Crystal & Space group & Case & Method & Distance from the Sb atom to its nearest neighbour, P (charge -1) [Å] & Displacement of the Sb atom from the lattice site (charge -1) [Å] \\
\hline
Al$_3$InP$_4$ & No. 215 & Sb at the Al position, an ordered alloy & r²SCAN & 2.58 & 0.74 \\